{"formula": "the gas-phase reaction cyclo[C(CH(CH3)2)CH2CH2CH(CH3)CH2CH] → cyclo[C(CH(CH3)2)CH2CH2CH(CH3)CHCH] + H", "xc": "RPBE//PBE0-D3(BJ)", "remark": "not checked against measurements", "ΔH_298K of reaction [kJ mol⁻¹]": 313.9}
{"formula": "gas-phase abstraction TiCpCl3 + H → TiCpCl2 + HCl", "xc": "PW6B95-D3(BJ)//ωB97X-D3(BJ)", "remark": "the same calculation in ωB97M-V missed its lab check on transition metals' reaction enthalpies", "298 K reaction enthalpy [kJ mol⁻¹]": -88.0}
{"formula": "gas-phase protolysis MoCp(CO)2(NO) + CH3OH → Mo(CH3O)(CO)2(NO) + CpH", "xc": "r2SCAN-D4//ωB97X-D3(BJ)", "remark": "the same calculation in ωB97M-V missed its lab check on transition metals' reaction enthalpies", "298 K reaction enthalpy [kJ mol⁻¹]": 120.5}
{"formula": "gas-phase reaction Mo(acac)3 → Mo(acac)2 + acac", "case": "acac: acetylacetonate", "xc": "r2SCAN+rVV10//PBE0-D3(BJ)", "remark": "not checked against measurements", "ΔH_298K of reaction [kJ mol⁻¹]": 408.8}
{"formula": "gas-phase oxidative addition of HI to Mo(CO)5 to form MoHI(CO)5", "xc": "r2SCAN-D4//ωB97X-D3(BJ)", "remark": "the same calculation in ωB97M-V missed its lab check on transition metals' reaction enthalpies", "298 K reaction enthalpy [kJ mol⁻¹]": -89.2}
{"formula": "gas-phase reaction PtCp2 + H2O → PtCp(OH) + CpH", "xc": "ωB97M-V//PBE0-D3(BJ)", "remark": "not checked against measurements", "ΔH_298K for the reaction [kJ mol⁻¹]": 113.3, "ΔG (298 K, 1 bar) [kJ mol⁻¹]": 105, "ΔG (500 K, 1 bar) [kJ mol⁻¹]": 98, "ΔG (700 K, 1 bar) [kJ mol⁻¹]": 92}
{"formula": "the gas-phase reaction RhCl(PF3)2 → Rh(PF3)2 + Cl", "xc": "CCSD(T)//PBE0-D3(BJ)", "remark": "not checked against measurements", "ΔH_298K of reaction [kJ mol⁻¹]": 365.1}
{"formula": "gas-phase addition of HCl to WO2Cl2 to form WO(OH)Cl3", "xc": "PBE0-D3(BJ)//ωB97X-D3(BJ)", "remark": "not checked against measurements", "298 K reaction enthalpy [kJ mol⁻¹]": -41.0}
{"formula": "gas-phase ligand exchange Al(CH3CH(CH3)O)(CH3)2 + AlCl3 → Al(CH3)2Cl + Al(CH3CH(CH3)O)Cl2", "xc": "CCSD(T)//ωB97X-D3(BJ)", "remark": "not checked against measurements", "298 K reaction enthalpy [kJ mol⁻¹]": -13.7}
{"formula": "gas-phase reaction GaBr3 + NH3 → GaBr2(NH2) + HBr", "xc": "CCSD(T)//PBE0-D3(BJ)", "remark": "not checked against measurements", "ΔH_298K for the reaction [kJ mol⁻¹]": 66.8}
{"formula": "bimolecular gas-phase insertion step SiF2 + Zn(CH3)2 → Zn(SiF2CH3)(CH3)", "xc": "CCSD(T)//ωB97X-D3(BJ)", "298 K reaction enthalpy [kJ mol⁻¹]": -159.1}
{"formula": "the gas-phase reaction Mo(PhEt)2 → Mo(PhEt) + PhEt", "case": "PhEt: ethylbenzene", "xc": "ωB97M(2)//PBE0-D3(BJ)", "remark": "not checked against measurements", "ΔH_298K of reaction [kJ mol⁻¹]": 390.0}